monoclinic Rb₂HgZn₂Se₄ [No. 12] was studied in r2SCAN+rVV10, where its Vzz(Hg) equals 45.0 ×10²¹ V/m² and its quadrupole asymmetry parameter for mercury equals 0.06. HfMo2 on InGaP2(110) was studied in r²SCAN, where its interface energy per unit area equals 0.36 J/m^2. Within r²SCAN, the amorphous Ti₀.₉Mg₀.₁O₁.₉–InP interface (remark: a learned potential made the glass; this method failed its lab check) is found to have a density of the insulating layer of 3.285 g/cc and an ion-clamped dielectric constant of the insulator of 4.474. Within HSE, a bismuth-site vacancy in rhombohedral Bi₂Se₂S [No. 160] (site at 0 0 0.2, multiplicity 3, Wyckoff letter a) (remark: further charges may be stable) is found to have a (+1/-3) charge transition level above the VBM of 0.60 eV and a (+1/-3) charge transition level below the CBM of 0.50 eV. Within r²SCAN, Ti2Mn2RhIrSi2 [P-4m2] is found to have a Vzz(Ir) of -0.57 ×10²¹ V/m², a quadrupole asymmetry parameter for iridium of 0.00, an Ir quadrupolar coupling magnitude of 11.3 MHz and a highest-frequency Ir NQR line of 5.64 MHz. tetragonal Cu₂AlBS₄ [No. 82] was studied in r²SCAN (remark: signs depend on the cell's orientation), where its bare electronic contribution to r41 equals 0.24 pm/V and its bare electronic contribution to r63 equals 0.23 pm/V. Within r²SCAN, monoclinic VFe₂Pt₈ [No. 12] is found to have a quadrupole asymmetry parameter for iron of 0.74. Within r²SCAN, α-trisilicon tetranitride is found to have an electron polaron mass of 1.1 m₀.